Simulation summary

formula	system	method	remark	¹⁷O NMR quadrupolar coupling parameter C_Q [MHz]
amorphous InGaZnO4 of low density (5.53 g/cm³)	O atom (bonded to 2 In and 2 Zn at 1.89 to 2.19 Å), defect-free, quenched sample 4	LAK on r2SCAN geometries	such values missed their lab check; a learned potential made the glass	-1.54